{"compound": "double perovskite Ba2ScSbO6", "method": "r2SCAN", "average volume per atom [Å^3/atom]": 13.9}
{"compound": "cubic LiLaRhSb", "space_group": "F-43m", "method": "mBEEF", "average volume per atom [Å^3/atom]": 19.4}
{"compound": "Pt4AsP6N", "space_group": "P1", "method": "HSE06", "average volume per atom [Å^3/atom]": 15.0}
{"compound": "tetragonal ordered CsK0.5Rb0.5Se", "space_group": "P-4m2", "method": "PBEsol+D3(BJ)", "average volume per atom [Å^3/atom]": 41.4}